Simulation summary

Crystal & Space group & System & Functional & Remark & Result \\
\hline
reaction Ni(CH2CHCH2)(Cp)* → Ni(CH2CHCH2)* + (Cp)* on Ni-terminated δ-Ni2Si(100) (axes b < a < c) & - & - & harmonic transition-state theory on rev-vdW-DF2 & this method missed its lab check on barriers; an adsorbate's ring lies on the surface, and has nearly left its metal; the saddle has no imaginary mode on a rigid slab & decadic logarithm of the forward rate coefficient in s⁻¹ at 200 °C 10.9; decadic logarithm of the forward rate coefficient in s⁻¹ at 300 °C 11.3; decadic logarithm of the forward rate coefficient in s⁻¹ at 400 °C 11.7 \\
4H-silicon carbide & P6$_3$mc & molybdenum at an interstitial site, 4H polytype, charge +1, spin 1/2, about C3v symmetry, nucleus: C with 4 Si at 1.88 to 1.99 Å and 1 Mo at 2.31 Å, 2.31 Å from the atom with the most spin, mean of 3 alike & r2SCAN on HSE06 geometries & - & ∫(ρ↑ − ρ↓) dV over the atom's Voronoi cell 0.006 electrons \\
IrAl & Pm$\bar{3}$m & Ti randomly substituted for Al, defect-to-lattice-site ratio 6.1:100, corresponding to 12% of the aluminum positions & PBEsol & a cell changed shape, which a film might not allow & crystal density 13.5 g/cm³; ΔV/V$_0$ vs. the defect-free crystal with equal site count (uncertainty ≥ 0.5 percentage points) 1.6 % \\
rhodium & Fm$\bar{3}$m & (111) cleavage through a layer of interstitial B, B coverage 4.0 atoms nm⁻² or 1 per 4 primitive 1×1 cells, no net cell charge, cleavage through a 2.19 Å interlayer gap & r2SCAN & not checked against measurements; r2SCAN probably overstates the clean faces' magnetism & change in rigid work of separation per B atom relative to the pure crystal 0.05 eV; peak tensile stress in unrelaxed cleavage 33.6 GPa; relative shift of the maximum traction from the pure-crystal value -2.6 % \\
α-quartz SiO2 & P3221 & Mg on Si's site next to Mg on Si's site, charge -1, spin 1/2, about C1 symmetry, nucleus: Mg with 4 O at 1.84 to 2.20 Å, part of the defect, 4.64 Å from the atom with the most spin & PBEsol on HSE06 geometries & - & C$_Q$(²⁵Mg) 12.8 MHz; ∫(ρ↑ − ρ↓) dV over the atom's Voronoi cell 0.000 electrons \\
additional Al adatom on Mo(110) already carrying 14.3 Al atoms/nm² & - & slab area 1.75 × 10⁻¹⁴ cm² per cell & r2SCAN+rVV10//rev-vdW-DF2 & the same calculation in rev-vdW-DF2 missed its lab check on clean surfaces & E$_{form}$ relative to bulk Al -0.08 eV \\
amorphous In-Zn mixed oxide with a molar In-to-Zn ratio of 1:1 & - & Zn atom (bonded to 4 O; 3.32 Å from the defect) at an O vacancy holding one H (charge +1; as H on metal; the missing O was bonded to 3 In and 1 Zn; nearest metals Zn at 1.8 Å, In at 2.2 Å, In at 2.3 Å, In at 2.8 Å and In at 2.9 Å) & r2SCAN & not checked against measurements; a learned potential made the glass; without the cell's charged background, about 0.2 eV higher per unit of positive charge; with the core hole its sign may differ & initial-state contribution to the Zn 1s binding energy shift from the average over Zn atoms in the defect-free film 0.28 eV; Zn 1s binding energy shift in the initial-state approximation, relative to the same atom without the defect 0.07 eV \\
Al monomer on Mg(0001) & - & - & r2SCAN+rVV10 & this method missed its lab check on barriers & adatom migration barrier for hopping in the most favorable direction 0.020 eV \\